[MVS] MgZn5Se2Te4 (P3m1): hole effective mass (harmonic mean over directions) = 0.461 m0
[r2SCAN] AuAlSnSe4 (I-4) (remark: doubtful): hole effective mass (harmonic mean over directions) = 0.623 m0
[r2SCAN+rVV10] C18H16S2 (P21/c), at a pressure of 1.5 GPa (remark: doubtful): hole effective mass (harmonic mean over directions) = 2.889 m0
[MS2] hexagonal boron nitride (remark: doubtful): hole effective mass (harmonic mean over directions) = 1.000 m0
[PBEsol] Ca4ZnTe4S (Immm): hole effective mass (harmonic mean over directions) = 0.371 m0
[rVV10] C9H3Cl2NO2S (C2/c), at a pressure of 3 GPa (remark: doubtful): hole effective mass (harmonic mean over directions) = 3.736 m0
[PBEsol] Mg3ZnHg2S4Se2 (P1): hole effective mass (harmonic mean over directions) = 0.423 m0
[r2SCAN] LiLuCl4 (lithium lutetium chloride) (I41/a), (100)-plane biaxial strain: +1.2% (remark: doubtful): hole effective mass (harmonic mean over directions) = 1.118 m0
[r2SCAN+D3(BJ)] C6BrI2N3O6 (C2): hole effective mass (harmonic mean over directions) = 1.718 m0
[r2SCAN+D3(BJ)] Ga7AlTe3Se5 (P3m1), (0001)-plane biaxial strain: +1.5%: hole effective mass (harmonic mean over directions) = 0.276 m0, energy relative to the unstrained structure = 3.847 meV atom⁻¹, mean in-plane stress (negative in compression) = 1.578 GPa
[PBEsol] C16H4F6P2O2 (P-1) (remark: doubtful): hole effective mass (harmonic mean over directions) = 2.487 m0
[PBEsol] scandium(III) oxide (C2/m), +3.6% shear, axes [001] and [010]: hole effective mass (harmonic mean over directions) = 2.527 m0, energy relative to the unstrained structure = 3.199 meV atom⁻¹, shear stress σ_s = 2.377 GPa
[r2SCAN] Zn3S2Se (R3m): hole effective mass (harmonic mean over directions) = 0.398 m0
[HISS] C6H4N2O4 (P21/c) (remark: doubtful): hole effective mass (harmonic mean over directions) = 3.590 m0
[TASK] Ag2SiSe3 (Cc) (remark: doubtful): hole effective mass (harmonic mean over directions) = 1.193 m0
[PBEsol] magnesium metagermanate ilmenite, -0.5% [0001] uniaxial strain: hole effective mass (harmonic mean over directions) = 2.030 m0, energy relative to the unstrained structure = 0.251 meV atom⁻¹, uniaxial normal stress (compression negative) = -1.320 GPa